Simulation summary

## amorphous multicomponent oxide with In, Ga and Zn cations in a mole ratio of 2:1:2, O atom (bonded to 2 In and 2 Zn; 3.92 Å from the defect) at an O vacancy holding one H (charge -1; as H on metal; the missing O was bonded to 2 Ga and 1 Zn; nearest metals Zn at 1.7 Å, Ga at 1.8 Å, Ga at 2.6 Å, Zn at 2.9 Å and In at 3.2 Å)
DFT (r2SCAN) results
remark: not checked against measurements; a learned potential made the glass; it may ionize in a larger cell; metals trap two of the electrons, and in HSE06 such forms are almost never as stable as charge +1; includes a lasting rearrangement of the glass; without the cell's charged background, about 0.2 eV higher per unit of positive charge; with the core hole its sign may differ
initial-state O 1s binding-energy shift (relative to its element's mean in the defect-free film): -0.56 eV
initial-state O 1s binding-energy shift (relative to the same atom without the defect): -0.20 eV

## amorphous InGaZnO4, O atom (bonded to 1 In and 2 Ga; 3.02 Å from the defect) (the lower in coupling of 2 such) at interstitial H (charge +1; as a hydroxyl; nearest metals Ga at 2.5 Å, Ga at 2.6 Å, In at 2.6 Å, Ga at 2.9 Å and Zn at 3.1 Å)
DFT (r2SCAN) results
remark: such values missed their lab check; a learned potential made the glass; the sign means little, as η is near 1
quadrupole coupling C_Q of ¹⁷O: -4.43 MHz
field-gradient asymmetry η: 0.97

## zinc-blende boron monophosphide, Ta_B, charge +2, Ta relaxed off the site, no free-carrier scattering, 1e20 defects/cm³
r2SCAN + T-matrix and Boltzmann transport results
remark: this method missed its lab check on dopants that give free carriers
lattice thermal conductivity at 300 K (with only the defect's mass change): 123 W/(m K)
lattice thermal conductivity at 300 K (with only the defect's force-constant change): 200 W/(m K)

## the gas-phase dissociation SbH2(tBu)⁻ → SbH2⁻ + tBu
ωB97M-V//ωB97X-D3(BJ) results
remark: not checked against measurements; the ion is at best metastable
dissociation energy at 0 K: 0.15 eV

## reaction AlH(Cp)* → Al(Cp)* + H* on Al-terminated RuAl(100)
rev-vdW-DF2 results
remark: this method missed its lab check
activation barrier from the adsorbed reactant: 0.59 eV

## fluorinated α-Al2O3(0001), with 15.3 bridging F per nm², etch step *AlF3 + *O + HF(g) + HF(g) → *AlF3-F + *O-H + HF(g) (HF splitting its H-F bond over AlF3 and O, with a second HF as the proton's relay), 1.37 nm² cell
RPBE//r2SCAN+rVV10 results
remark: not checked against measurements; a lower path may exist; a surface atom is also pulled from its site
activation barrier (from the adsorbed state): 4.43 eV
transition-state energy (relative to the separated reactants): 4.33 eV
reverse barrier (from the adsorbed products): 4.05 eV

## vacant O site near the boundary between non-crystalline Al2O3 and non-crystalline InGaZn4O7, 6.4 Å into the amorphous InGaZn4O7 from interface 1, total charge 0, reaction: the O vacancy + H2 → 2 H on its cations
HISS results
remark: one path at one site in one model; not checked against measurements
forward barrier: 1.11 eV
reverse barrier: 1.39 eV
reaction energy (final less initial state): -0.28 eV

## Rh [Fm-3m], B trapped at a vacancy, B next to 5 Rh
DFT (r2SCAN) results
remark: rough, from a coarse k-mesh
relaxation volume: -0.3 Å³

## Ca2Cu [Pnma], r2SCAN structure, axes b < a < c
r2SCAN + Boltzmann transport with a constant mean free path results
remark: this method missed its lab check; without dispersion, so weakly bound layers or chains may lie too far apart; the bands' parts of the mean Hall coefficient nearly cancel, so unequal scattering could change even its sign
ordinary weak-field Hall coefficient at 295 K (negative if electron-like) (field along a): -0.904 ×10⁻¹⁰ m³/C
ordinary weak-field Hall coefficient at 295 K (negative if electron-like) (field along b): 2.73 ×10⁻¹⁰ m³/C
ordinary weak-field Hall coefficient at 295 K (negative if electron-like) (field along c): 1.09 ×10⁻¹⁰ m³/C
ordinary weak-field Hall coefficient at 295 K (negative if electron-like) (averaged over directions): 0.972 ×10⁻¹⁰ m³/C

## CHNH2(ads) → NH2(ads) + CH(ads) on Pt(111)
harmonic transition-state theory on RPBE//rev-vdW-DF2 results
log10 of the forward rate constant in s⁻¹ (200 °C): 1.7
log10 of the forward rate constant in s⁻¹ (300 °C): 3.8
log10 of the forward rate constant in s⁻¹ (400 °C): 5.3
log10 of the backward rate constant in s⁻¹ (300 °C, per site at unit coverages): 2.7

## CH2NC* → CH2* + CN* on the Mo/N-terminated β-Mo2N(001) surface
optB88-vdW//rev-vdW-DF2 results
remark: not checked against measurements; the program warned about an electronic state
reaction energy (each species adsorbed separately): -0.30 eV

## non-crystalline Si3N4 with 4.3 surface NH2 and 4.3 surface NH per square nanometer, reaction N-H* + APTES → N-Si(OEt)2(C3H8N)* + EtOH (APTES = (3-aminopropyl)triethoxysilane), 1.16 nm² cell
HSE06-D3(BJ)//r2SCAN+rVV10 results
remark: r2SCAN+rVV10 missed its lab check on barriers; a higher saddle may lie on the way; crowded by its periodic images; its edge-sharing tetrahedra may be unusually reactive; one patch of a glass that a learned potential made; the slab has a lower form
activation barrier (from the adsorbed state): 1.50 eV

## m-hafnium(IV) oxide, Bi_Hf, charge +1, atom: Hf with 7 O at 2.04 to 2.28 Å, 3.5 Å from the defect
PBEsol ΔSCF on r2SCAN geometries results
remark: such values missed their lab check, which had only other elements; the frozen core may make Hf's shifts 10 to 20% too large
core-level Hf 4f binding-energy shift (relative to the perfect crystal): 0.22 eV

## gas-phase reaction IrF4 → IrF3 + F
optB88-vdW//PBE0-D3(BJ) results
remark: not checked against measurements
reaction enthalpy at 298 K: 426.4 kJ/mol

## hydroxylated rutile SnO2(110), with 4.7 terminal OH and 4.7 bridging OH per nm², butanethiol adsorbed, 1.29 nm² cell, gas at 10 Pa
transition-state theory on optB88-vdW//r2SCAN+rVV10 results
remark: not checked against measurements; sensitive to the slab's thickness
log10 of the equilibrium fractional coverage by the intact molecule, ignoring reactions (250 °C): -6.1

## amorphous TiN with one added Ta atom, relaxed from the largest voids, mean over sites
RPBE on r2SCAN geometries results
remark: the same calculation in r2SCAN missed its lab check; a learned potential made the glass; a lower path may be missing; single hops understate the barrier to diffusion
barrier of the easiest single hop: 1.89 eV
solution energy at the easiest hop's saddle (against bulk Ta): 1.94 eV